We ran rVV10 on a two-dimensional structure of chromium sulfide chloride (P3m1, No. 156) (number of layers: 3) and found that its theoretical E$_{gap}$ is 0.62 eV.
When BaSrLi$_{2}$Bi$_{2}$Te$_{6}$ (Pm, No. 6) is calculated with WC, the theoretical E$_{gap}$ is 1.08 eV.
When MgTi$_{4}$InN$_{2}$(11$\bar{2}$0) (P$\bar{6}$m2, No. 187) (4.6 Å thick) is calculated with DFT-HSE06, the theoretical E$_{gap}$ is 0.00 eV.
When ScTeI (Pmmn, No. 59) is calculated with DFT (LDA), the theoretical E$_{gap}$ is 0.58 eV.
We ran N12 on Hf$_{2}$IrAl$_{3}$(10$\bar{1}$0) (P6$_{3}$/mmc, No. 194) (9.0 Å thick) and found that its theoretical E$_{gap}$ is 0.00 eV.
When the (100) surface of HfTiCu (P4/nmm) (7.6 Å film) is calculated with HSEsol, the theoretical E$_{gap}$ is 0.00 eV.
We ran DFT-HSE06 on a film with its surfaces parallel to the (10$\bar{1}$0) planes of Ti$_{4}$Nb$_{3}$Pt$_{2}$ (ca. 8 Å thick, in the ordered crystal's own setting) and found that its theoretical E$_{gap}$ is 0.00 eV.
When CoAu$_{2}$Zn$_{5}$(100) (I4/mmm, No. 139) (3.9 Å thick) is calculated with HSEsol, the theoretical E$_{gap}$ is 0.00 eV.